When SnCl4 adsorbed on bare W(110) (coverage 0.88 per nm², reacted: split into Sn (on W) and 4 × Cl (on W), 4 Sn-Cl bonds opened) is calculated with r²SCAN+rVV10, the shortest bond from adsorbate Sn to surface W is 2.73 Å and the shortest bond from adsorbate Cl to surface W is 2.46 Å.